First-principles data

PtMn₂Cr [P4/mmm, tetragonal] by DFT (PBEsol) (remark: doubtful) -> cell parameter a 3.699 Å, c 3.605 Å
CsNa2H3 [Immm], Li substituting for Na, 1 in 18 by DD-RSH-CAM -> computed largest energy gap near the Fermi level 5.304 eV, computed energy gap between occupied and unoccupied states 5.304 eV
NiSeS(001) [P2₁3, cubic], t_film = 14.2 Å by HSE06 hybrid DFT -> work function φ 4.84 eV
NbTi₃(010) [Amm2, orthorhombic], t_film = 9.5 Å by r2SCAN meta-GGA -> N(E) within ~0.2 eV of EF 1.298 states/eV per atom
HfV6Sn6 [P6/mmm] by r2SCAN meta-GGA -> volume 17.9 A^3/atom
Al₆CuPt₃ [P3m1, trigonal], neutral copper-on-aluminum antisite (CuAl) (site 5 of 6), 40-atom supercell by DFT (PBEsol) -> N(E) within ~0.4 eV of EF 0.209 states/eV per atom
ScPS₄ (scandium thiophosphate), tin-on-scandium substitution (SnSc) in a sheet, 1 of 6 replaced by HSE06 hybrid DFT -> substitution energy E_sub 5.07 eV
Pd₅Sc₄Y(101) [P4/mmm, tetragonal], t_film = 6.5 Å by DFT (PBEsol) -> surface energy γ 1.69 J m⁻²
Sc₅CN₄ [I4/m, tetragonal] by HISS -> N(E) within ~0.2 eV of EF 0.159 states/eV per atom
Ni₂ScB [P3₂12, trigonal], palladium-on-nickel substitution (PdNi), 1 of 18 replaced by r2SCAN meta-GGA -> cell parameter a 4.864 Å, c 7.134 Å, mean dopant-site bond length (CN = 2) 2.063 Å, relative change in mean atomic volume 1.275 %
In₃Ir₂(0001) [P3̄m1, trigonal], t_film = 16.5 Å by r2SCAN+SOC -> surface energy γ 1.10 J m⁻²
Si₇C₃Ge₄ [Cm, monoclinic] by DFT (PBEsol) -> N(E) within ~0.4 eV of EF 0.115 states/eV per atom